DFT results

(101)-oriented α-cristobalite SiO2 with a single-silanol surface concentration of 4.9 × 10¹⁴ cm⁻², C atom (in a molecule with no bond to the surface; bonded to 3 H and N; one of 3 alike) of intact adsorbed NMe3, coverage 0.61 × 10¹⁴ cm⁻² by HSE06 ΔSCF on r2SCAN+rVV10 geometries (remark: not checked against measurements) => core-level C 1s binding-energy shift (relative to C bonded to 3 H and N in gaseous NMe3) 0.33 eV